Calculated properties

compound & system & functional & shortest Al_ads–C_surf bond distance [Å] \\
\hline
Al(CH3)3 on a clean TaC(100) slab & 0.78 intact molecules per nm² & rev-vdW-DF2 & 2.05 \\